Simulation summary

| formula | case | functional | electronic energy of the S = 3/2 state relative to the S = 1/2 state [eV] |
|---|---|---|---|
| gaseous CoCp(chd)⁻ | doublet, anion of: (1,3-cyclohexadiene)(cyclopentadienyl)cobalt | B2GP-PLYP-D3(BJ)//ωB97X-D3(BJ) | 0.73 |